Simulation summary

compound; symmetry; functional; ρ [g/cc]; decomposition energy (negative if stable) [meV per atom]; cohesive energy of the solid [eV/atom]
monoclinic LiZnTiVN₄; Pc; r²SCAN; 4.09; 42; 4.99
calcite-type indium orthoborate; R-3c; r2SCAN+rVV10; 5.54; -93; 5.84